First-principles data

(101) surface of α-cristobalite SiO<sub>2</sub> with 4.9 NH<sub>2</sub> groups per nm², band of the Si-N stretch of NH2 bonded to Hf and Si (one mode per cell) at the reacting site after the step N-H* + Hf(NEtMe)4 → N-Hf(NEtMe)3* + HNEtMe, 1.6 nm² cell | PBEsol (remark: one of several forms of this termination; the product may have lower forms) | mean length of the stretching bonds: 1.760 Å